| compound | symmetry | theory | magnetic moment [μB per atom] |
|---|---|---|---|
| ZnPdGa2Te5 | P3m1, #156 | r²SCAN+rVV10 | 0.00 |